Simulation summary

olivine-type Ca2GeS4 (010) surface, half a plane of Ca termination above S
functional: r2SCAN+rVV10
occupied surface-state level above the bulk VBM: 0.48 eV
mean tensile surface stress (τ_11 + τ_22)/2: 0.8 N/m

β-bismuth orthoniobate, interstitial Bi (Bi_i)
functional: HSE
transition level (3+/+) above E_v: 2.86 eV
transition level (3+/+) below E_c: 0.98 eV

V3Co in Pm-3n, V migration by the vacancy mechanism, path: the easiest that leads in all three directions
functional: r2SCAN on a learned potential's paths
migration barrier E_m for 3D percolation: 1.95 eV

indium gallium zinc oxide in P2/m, monoclinic, vacancy on the O sublattice (VO), modeled as an ordered alloy
functional: HSE
transition level (2+/0) above E_v: 2.53 eV
transition level (2+/0) below E_c: 0.46 eV

HgIn4P4S in R3m, S vacancy
functional: r2SCAN+rVV10 with HSE06 band edges
transition level (2+/0) above E_v: 0.37 eV
transition level (2+/0) below E_c: 0.80 eV

TiSn9O20 in C2/m, monoclinic, Al incorporated on the Ti sublattice (AlTi)
functional: r2SCAN with HSE06 band edges
remark: further charges may be stable
zero-phonon line for electron capture in charge state 0: 2.35 eV
lattice reorganization energy λ (e⁻ capture, initial q = 0): 1.05 eV
mean phonon energy E_ph for capture of an electron by the 0 charge state: 59 meV
lower bound to the Huang-Rhys S factor for electron capture at a centre in charge state 0: 17.8
classical electron capture barrier ΔE_b (initial charge 0): 0.39 eV
E_em (radiative e⁻ capture, initial charge 0): 1.29 eV

ordered Hg0.5Cd0.5S in Pna21, orthorhombic, H interstitial defect (H_i)
functional: DD-RSH-CAM
donor level (+/0) above E_v: 1.69 eV
donor level (+/0) below E_c: 0.00 eV

HfZrO4 in Pc, Y on Zr's site next to interstitial H, an ordered alloy
functional: PBE0
donor level (+/0) above E_v: 0.85 eV
transition level (0/2-) above E_v: 4.42 eV